DFT results

[HSE06-D3(BJ)//r2SCAN+rVV10] hydroxylated monoclinic-phase HfO2 (-111), OH site density 2.3 per nm² terminal plus 2.3 per nm² bridging, reaction O-H* + Ga(NMe2)3 → O-Ga(NMe2)2* + HNMe2 (first ligand exchange), 1.31 nm² cell (remark: r2SCAN+rVV10 missed its lab check on barriers; the reference surface relaxed to a lower form; the surface rearranged as it relaxed): ΔE‡ (from the adsorbed state) = 0.54 eV, saddle-point energy relative to the separated reactants = -2.80 eV, reverse barrier from the adsorbed products = 1.03 eV, overall activation energy, largest rise from any state to a later one, with desorption included = 0.77 eV
[r2SCAN+rVV10] hydroxylated (0001) surface of α-Al2O3 at a bridging OH coverage of 15.3 nm⁻², band of the bend of OH bonded to two Al (mixed with the bend of OH bonded to two Al and Ti; the 2nd highest in wavenumber of 3 such; one mode per cell) at the reacting site after the step O-SiMe3* + TiCl4 → O-TiCl3* + SiMe3Cl (earlier: SiMe3(NMe2) binds at O-H and loses NMe2 as HNMe2), 1.4 nm² cell (remark: not checked against measurements; the product may have lower forms; less sure, as it couples to atoms that were held): integrated IR absorption intensity per cell, polarised along the surface normal = 25 km/mol
[r2SCAN+rVV10] α-cristobalite SiO2(101) surface with 4.9 single silanol groups per nm², band of the O-H stretch of weakly hydrogen-bonded OH bonded to Si (one mode per cell) at the reacting site before the step O-Ru(C5H5)(CO)2* + H2O → O-Ru(OH)(CO)2* + CpH (earlier: RuCpEt(CO)2 binds at O-H and loses Et as C2H6), 1.6 nm² cell: mean internuclear distance r of the bonds taking part in the stretch = 0.961 Å, Cartesian harmonic force constant k coupling the two atoms along their bond = 50.0 eV/Å², H···O hydrogen-bond length = 2.29 Å
[RPBE//rev-vdW-DF2] reaction Ir(C2H4)2(Cp)* → Ir(C2H4)(Cp)* + C2H4* on Ir(211) precovered with 5.5 H per nm², 1.82 nm² cell: saddle-point energy with respect to the gaseous reactant = 0.12 eV
[r2SCAN on HSE06 geometries] BN (space group F-43m), O on N's site next to S on N's site, charge +1, spin 1/2, about Cs symmetry, nucleus: N with 4 B at 1.53 to 1.58 Å, 4.0 Å from the atom with the most spin (remark: this charge is never the stable one; the sign means little, as η is near 1): ¹⁴N nuclear quadrupole coupling constant = -0.42 MHz
[TASK] an O vacancy near the interface of Al2O3 on In-terminated InP(001), 1.1 Å into the amorphous Al2O3 from interface 1, the upper cation-terminated (001) face of InP against Al2O3, at a site bonded to 2 Al + 1 In (remark: one site in one model; a lower structure may be missing; the same calculation in HSE06 missed its lab check): trap energy E_T − E_V for the +2/+1 transition, with respect to the InP valence band = 0.80 eV
[r2SCAN+rVV10//rev-vdW-DF2] reaction AlH(N(CH3)2)2* → Al(N(CH3)2)2* + H* on Al-terminated Ni2Al3(10-11) (remark: the same calculation in rev-vdW-DF2 missed its lab check): barrier height from the adsorbed reactant to the transition state = 1.01 eV, saddle-point energy with respect to the gaseous reactant = -2.43 eV
[transition-state theory on RPBE with r2SCAN+rVV10's prefactor] platinum adatom on copper (110) (remark: the same calculation in r2SCAN+rVV10 missed its lab check on barriers): hopping rate per path in the second easiest direction at 25 °C = 1.1e-17 s⁻¹, hopping rate per path in the second easiest direction at 100 °C = 8.6e-12 s⁻¹, hopping rate per path in the second easiest direction at 250 °C = 4.4e-05 s⁻¹, hopping rate per path in the second easiest direction at 400 °C = 0.23 s⁻¹